Simulation summary

Calculations on one In atom on free-standing monolayer 1H-MoS2 with O in place of both S atoms of one column (where it lands, in a periodic sheet of 81 atoms) with HSE06+rVV10 on r2SCAN+rVV10 geometries (remark: the spin state depends on the k-mesh) yield an energy of the highest occupied state referenced to the atom-side vacuum level of -4.32 eV and an ε_LUMO relative to E_vac on the atom's side of -3.99 eV.